First-principles data

Within DFT (LDA), a (1 1 0)-oriented CuAu-type PtNi surface (3.8 Å thick) is found to have a work function φ of 5.43 eV.